crystal	space group	case	functional	enthalpy of formation [eV per atom]	experiment
NiF3	P312	-	r2SCAN+U	-1.83	-
AgCrTe<sub>2</sub>	R3m, no. 160	-	DFT-r2SCAN	-0.30	-
Fe2Ga5Cl9	I4mm	-	r2SCAN+rVV10	-0.89	-
LaAl<sub>2</sub>Ge<sub>2</sub>	P-3m1, no. 164	-	DFT-r2SCAN	-0.55	-
Gd2Mg3Al	R-3m	-	DFT-r2SCAN	-0.20	-
Rb3Co3F14	C2/m	-	r2SCAN+U	-2.32	-
Ga3MoO6	P21/m	-	r2SCAN+U	-2.11	-
Ti2SiO6	Fdd2	-	r2SCAN+U	-3.10	-
lithium metaplumbate	C2/m, no. 12	-	DFT-PBE	-1.41	-
Li<sub>2</sub>HfS<sub>3</sub>	P2<sub>1</sub>/m, no. 11	-	rev-vdW-DF2	-1.59	-
Cu<sub>3</sub>PdO<sub>4</sub>	P4<sub>2</sub>/m, no. 84	-	DFT-r2SCAN	-0.69	-
Mo3Hg	Pm-3n	-	DFT-r2SCAN	0.38	-
Bi2CuS3Cl	Cm	-	vdW-DF3-opt2	-0.48	-
NaGa<sub>2</sub>F<sub>7</sub>	I4/mmm, no. 139	-	DFT-r2SCAN	-2.82	-
anticotunnite magnesium silicide	-	-	LAK	-0.04	Mg2Si (cubic, Fm-3m): formation enthalpy = -63.59 kJ/mol
sodium peroxide	Pa-3, no. 205	-	DFT-r2SCAN	-1.13	Na2O2 (hexagonal, P-62m): formation enthalpy = -513.2 kJ/mol (298 K)
Mn<sub>2</sub>RuPd<sub>3</sub>Pt<sub>6</sub>	P-3m1, no. 164	-	DFT-r2SCAN	-0.30	-
Ba2MnSiN5	Cc	-	DFT-r2SCAN	-0.74	-
Gd<sub>2</sub>HgO<sub>4</sub>	C2/m, no. 12	-	DFT-r2SCAN	-2.81	-
EuPt<sub>4</sub>B	P6/mmm, no. 191	-	DFT-PBE	-0.71	-
MgAuGa	P-62m	-	DFT-r2SCAN	-0.45	-
BiSF	P6<sub>3</sub>/mmc, no. 194	-	DFT-r2SCAN	-1.36	-
NiV<sub>3</sub>S<sub>6</sub>	C2/m, no. 12	-	DFT-r2SCAN	-1.00	-
dolomite-type BaSn(BO<sub>3</sub>)<sub>2</sub>	-	-	DFT-r2SCAN	-2.61	-
NaCd4P3	R-3m	-	DFT-r2SCAN	-0.27	-
ordered Sr<sub>0.5</sub>Ca<sub>0.5</sub>I<sub>2</sub>	Imma, no. 74	-	r2SCAN+rVV10	-1.88	-
Ba<sub>2</sub>LaInO<sub>5</sub>	Ima2, no. 46	-	DFT-r2SCAN	-2.75	-
CuAu3	Pm-3m	no spin	DFT-r2SCAN	-0.02	CuAu3 (phase not stated): formation enthalpy = -16.1 kJ/mol, or -0.0417 eV/atom (298 K)
CaMnO<sub>4</sub>	I4<sub>1</sub>/amd, no. 141	-	DFT-r2SCAN	-2.15	-
NaOH	I41md	-	r2SCAN+D3	-1.44	NaOH (α, Cmcm): formation enthalpy = -426.6 kJ/mol (298 K)
Na<sub>2</sub>NiCoO<sub>4</sub>	P2/m, no. 10	-	r2SCAN+U	-1.43	-
Ta<sub>2</sub>Al	Cmmm, no. 65	-	DFT-PBE	-0.23	Ta2Al (P42/mnm): formation enthalpy = -34.2 kJ/mol (298 K, Knudsen effusion mass spectrometry)